Simulation summary

hydroxylated α-cristobalite SiO₂(101) with 4.9 single silanols per nm², reaction O-Cu(dmap)* + H2 → O-CuH* + Hdmap (co-reactant's ligand exchange; following O-H* + Cu(dmap)2 → O-Cu(dmap)* + Hdmap; the grafted Cu is bonded to one O and one OH of the surface; dmap = 1-dimethylamino-2-propoxo), surface cell area 1.63 nm² by transition-state theory on HSE06-D3(BJ)//r2SCAN+rVV10 (remark: r2SCAN+rVV10 missed its lab check on barriers; the products lie above the transition state; the reference surface relaxed to a lower form) -> log₁₀ of the rate of crossing the barrier from the gas, per free site, in s⁻¹, at p = 1 Torr and T = 100 °C -11.0, log₁₀ of the rate of crossing the barrier from the gas, per free site, in s⁻¹, at p = 1 Torr and T = 200 °C -7.8, log₁₀ of the rate of crossing the barrier from the gas, per free site, in s⁻¹, at p = 1 Torr and T = 300 °C -5.7, log₁₀ of the rate of crossing the barrier from the gas, per free site, in s⁻¹, at p = 1 Torr and T = 400 °C -4.3
clean GaAs(001)-c(4×4)β, reaction CCl4(g) → CCl3* + Cl* (dissociative adsorption) at the two atoms of one dimer (bare As and bare As), the dimer is the middle one of its block, 1.28 nm² cell by transition-state theory on r2SCAN+rVV10 (remark: this method missed its lab check on barriers; its electronic state is in doubt; the path was followed in a higher electronic state; the saddle may be that of another motion) -> log₁₀ of the rate of crossing the barrier from the gas, per free site, in s⁻¹, at p = 1 Torr and T = 400 °C -3.0, log₁₀ of the rate of crossing the barrier from the gas, per free site, in s⁻¹, at p = 1 Torr and T = 550 °C -1.8, log₁₀ of the rate of crossing the barrier from the gas, per free site, in s⁻¹, at p = 1 Torr and T = 700 °C -1.0, lg(k/s⁻¹), adsorbed state → TS, at 400 °C 4.8, lg(k/s⁻¹), adsorbed state → TS, at 550 °C 6.4, lg(k/s⁻¹), adsorbed state → TS, at 700 °C 7.4
(110) surface of diamond covered with hydrogen except at the reaction site, reaction PH3(g) → PH2* + H* (dissociative adsorption) at two bonded surface atoms (bare C and bare C), surface cell area 1.07 nm² by transition-state theory on HSE06-D3(BJ)//r2SCAN+rVV10 (remark: r2SCAN+rVV10 missed its lab check on barriers) -> log₁₀ of the rate of crossing the barrier from the gas, per free site, in s⁻¹, at p = 1 Torr and T = 700 °C 3.7, log₁₀ of the rate of crossing the barrier from the gas, per free site, in s⁻¹, at p = 1 Torr and T = 900 °C 3.9, log₁₀ of the rate of crossing the barrier from the gas, per free site, in s⁻¹, at p = 1 Torr and T = 1100 °C 4.0, lg(k/s⁻¹), adsorbed state → TS, at 700 °C 10.8
(100) silicon with a 2×1 dimer reconstruction and every dimer atom singly F-terminated, etch step CF3(g) → CF3 (on the site's neighbour Si), with none of the surface's bonds parted (the first reaction of CF3• near the Si-Si back bond of (*Si)2(*SiF)SiF), 1.18 nm² supercell by transition-state theory on HSE06-D3(BJ)//r2SCAN+rVV10 (remark: this method missed its lab check on barriers; another bond may react more easily; semilocal DFT tends to lower or remove radicals' barriers) -> base-10 logarithm of the reaction rate in s⁻¹ per unoccupied site, starting from the gaseous reactant at 1 Torr and 25 °C -4.8, base-10 logarithm of the reaction rate in s⁻¹ per unoccupied site, starting from the gaseous reactant at 1 Torr and 250 °C -2.2, base-10 logarithm of the reaction rate in s⁻¹ per unoccupied site, starting from the gaseous reactant at 1 Torr and 600 °C -0.6, log₁₀[k(25 °C)/s⁻¹] for reaction from the adsorbed complex 3.7, log₁₀[k(250 °C)/s⁻¹] for reaction from the adsorbed complex 7.1
amorphous Si₂N₂O with 1.7 × 10¹⁴ NH₂/cm², 3.4 × 10¹⁴ OH/cm² and 3.4 × 10¹⁴ NH/cm², etch step (*N)(*O)2SiF + H2O(g) → (*N)(*O)SiF(OH) + *OH (H2O breaking the Si-O back bond), Si with F at 1.59 Å, O at 1.62 and 1.62 Å and N at 1.70 Å in the initial state, 1.62 Å bond ruptured, 1.18 nm² per cell by transition-state theory on HSE06-D3(BJ)//r2SCAN+rVV10 (remark: r2SCAN+rVV10 missed its lab check on barriers; its edge-sharing tetrahedra may be unusually reactive; one patch of a glass that a learned potential made; one site of one small amorphous model; the surface is metastable, as it has a lower form) -> base-10 logarithm of the reaction rate in s⁻¹ per unoccupied site, starting from the gaseous reactant at 1 Torr and 250 °C -5.8, base-10 logarithm of the reaction rate in s⁻¹ per unoccupied site, starting from the gaseous reactant at 1 Torr and 600 °C -2.5, log₁₀[k(25 °C)/s⁻¹] for reaction from the adsorbed complex -13.4, log₁₀[k(250 °C)/s⁻¹] for reaction from the adsorbed complex -2.2, log₁₀[k(600 °C)/s⁻¹] for reaction from the adsorbed complex 3.8
amorphous Si3N4 with 4.3 NH2 and 4.3 NH per nm², etch step (*N)SiF3 + HF(g) → *NH + SiF4(g) (HF breaking the last Si-N back bond; once the site has reacted with 2 HF), at the Si that starts bonded to F at 1.57, F at 1.58, F at 1.59 and N at 1.68 Å, whose 1.68 Å bond breaks, 1.16 nm² cell by transition-state theory on r2SCAN+rVV10 (remark: this method missed its lab check on barriers; a higher saddle may lie on the way; its edge-sharing tetrahedra may be unusually reactive; one patch of a glass that a learned potential made; one site of one small amorphous model; the reference surface relaxed to a lower form; the surface is metastable, as it has a lower form) -> base-10 logarithm of the reaction rate in s⁻¹ per unoccupied site, starting from the gaseous reactant at 1 Torr and 250 °C -5.9, base-10 logarithm of the reaction rate in s⁻¹ per unoccupied site, starting from the gaseous reactant at 1 Torr and 600 °C -2.5, log₁₀[k(25 °C)/s⁻¹] for reaction from the adsorbed complex -16.1, log₁₀[k(250 °C)/s⁻¹] for reaction from the adsorbed complex -3.9, log₁₀[k(600 °C)/s⁻¹] for reaction from the adsorbed complex 2.6
anatase TiO₂(101), fluorinated, with 5.2 terminal F and 5.2 bridging F nm⁻², etch step *TiF2 + HF(g) → *TiF2-F + H (on 1 O) (HF splitting its H-F bond), 1.16 nm² supercell by transition-state theory on r2SCAN+rVV10 (remark: not checked against measurements) -> base-10 logarithm of the reaction rate in s⁻¹ per unoccupied site, starting from the gaseous reactant at 1 Torr and 25 °C -11.3, base-10 logarithm of the reaction rate in s⁻¹ per unoccupied site, starting from the gaseous reactant at 1 Torr and 250 °C -5.6, base-10 logarithm of the reaction rate in s⁻¹ per unoccupied site, starting from the gaseous reactant at 1 Torr and 600 °C -2.5, log₁₀[k(25 °C)/s⁻¹] for reaction from the adsorbed complex -5.5, log₁₀[k(250 °C)/s⁻¹] for reaction from the adsorbed complex 1.7
clean Ge(001)-(2×1) surface, reaction GeH3SiH3(g) → GeH2SiH3* + H* (dissociative adsorption) at neighbouring atoms of two dimers in one row (bare Ge and bare Ge), surface cell area 2.56 nm² by transition-state theory on r2SCAN+rVV10 (remark: this method missed its lab check on barriers) -> log₁₀ of the rate of crossing the barrier from the gas, per free site, in s⁻¹, at p = 1 Torr and T = 300 °C 1.6, log₁₀ of the rate of crossing the barrier from the gas, per free site, in s⁻¹, at p = 1 Torr and T = 400 °C 1.5, log₁₀ of the rate of crossing the barrier from the gas, per free site, in s⁻¹, at p = 1 Torr and T = 500 °C 1.4, lg(k/s⁻¹), adsorbed state → TS, at 300 °C 7.9, lg(k/s⁻¹), adsorbed state → TS, at 400 °C 8.4, lg(k/s⁻¹), adsorbed state → TS, at 500 °C 8.9
H-terminated Si₀.₅Ge₀.₅(100)-(2×1) with one H per dimer atom, etch step (*Ge)(*Si)(*SiH)GeH + HF(g) → (*Ge)(*Si)GeHF + *SiH2 (HF breaking the Ge-Si dimer bond), reacting Ge with initial Ge–H 1.54 Å, Ge–Si 2.40 and 2.46 Å and Ge–Ge 2.44 Å, 2.46 Å bond cleaved, 1.22 nm² supercell by transition-state theory on HSE06-D3(BJ)//r2SCAN+rVV10 (remark: r2SCAN+rVV10 missed its lab check on barriers; one random arrangement of the alloy) -> base-10 logarithm of the reaction rate in s⁻¹ per unoccupied site, starting from the gaseous reactant at 1 Torr and 25 °C -19.9, base-10 logarithm of the reaction rate in s⁻¹ per unoccupied site, starting from the gaseous reactant at 1 Torr and 250 °C -9.8, base-10 logarithm of the reaction rate in s⁻¹ per unoccupied site, starting from the gaseous reactant at 1 Torr and 600 °C -4.4, log₁₀[k(25 °C)/s⁻¹] for reaction from the adsorbed complex -13.6, log₁₀[k(250 °C)/s⁻¹] for reaction from the adsorbed complex -2.5
non-crystalline Al₂O₃ with 7.2 F atoms per square nanometre, ligand transfer F* + Ga(CH3)3 → CH3* + GaF(CH3)2, which hands CH3 to a top Al atom (originally bonded to 2 O and 2 F), surface unit cell of 1.11 nm² by transition-state theory on r2SCAN+rVV10 (remark: this method missed its lab check on barriers; a higher saddle may lie on the way; one patch of a glass that a learned potential made; the products lie above the transition state; the saddle may be that of another motion; the surface is metastable, as it has a lower form) -> log10 of the rate per vacant site in s⁻¹ for barrier crossing from the gas phase, 1 Torr and 250 °C 4.0, log10 of the rate per vacant site in s⁻¹ for barrier crossing from the gas phase, 1 Torr and 350 °C 3.3, log10 of the rate coefficient in s⁻¹ for crossing the activation barrier from the adsorbed state, 150 °C 10.5, log10 of the rate coefficient in s⁻¹ for crossing the activation barrier from the adsorbed state, 250 °C 10.9, log10 of the rate coefficient in s⁻¹ for crossing the activation barrier from the adsorbed state, 350 °C 11.2
fluorinated monoclinic HfO2(-111), with 18.3 F per nm², ligand transfer F* + SiF2Cl2 → Cl* + SiF3Cl, which hands Cl to a top Hf atom (originally bonded to 5 F and 3 O), 1.31 nm² cell by transition-state theory on rev-vdW-DF2//r2SCAN+rVV10 (remark: r2SCAN+rVV10 missed its lab check on barriers; the barrier may be largely the molecule's release from another site; the products lie above the transition state; the starting site has a lower form; the surface is metastable, as it has a lower form) -> log10 of the rate per vacant site in s⁻¹ for barrier crossing from the gas phase, 1 Torr and 150 °C -9.3, log10 of the rate per vacant site in s⁻¹ for barrier crossing from the gas phase, 1 Torr and 250 °C -7.5, log10 of the rate per vacant site in s⁻¹ for barrier crossing from the gas phase, 1 Torr and 350 °C -6.3, log10 of the rate coefficient in s⁻¹ for crossing the activation barrier from the adsorbed state, 150 °C -0.9, log10 of the rate coefficient in s⁻¹ for crossing the activation barrier from the adsorbed state, 250 °C 1.5, log10 of the rate coefficient in s⁻¹ for crossing the activation barrier from the adsorbed state, 350 °C 3.1
hydroxylated β-Ga2O3(010), with 5.8 terminal OH and 5.8 bridging OH per nm², reaction O-GaEt2* + H2O2 → O-GaEt(OEt)* + H2O (oxidant's insertion; following O-H* + GaEt3 → O-GaEt2* + C2H6; the grafted Ga is bonded to one O and one OH of the surface), 1.37 nm² cell by transition-state theory on HSE06-D3(BJ)//r2SCAN+rVV10 (remark: not checked against measurements; a higher saddle may lie on the way; a lower path may exist; a structure isn't fully relaxed; the barrier may be largely the molecule's release from another site) -> log₁₀ of the rate of crossing the barrier from the gas, per free site, in s⁻¹, at p = 1 Torr and T = 200 °C -7.0, log₁₀ of the rate of crossing the barrier from the gas, per free site, in s⁻¹, at p = 1 Torr and T = 300 °C -5.5, log₁₀ of the rate of crossing the barrier from the gas, per free site, in s⁻¹, at p = 1 Torr and T = 400 °C -4.4, lg(k/s⁻¹), adsorbed state → TS, at 100 °C -9.4, lg(k/s⁻¹), adsorbed state → TS, at 200 °C -4.6, lg(k/s⁻¹), adsorbed state → TS, at 300 °C -1.5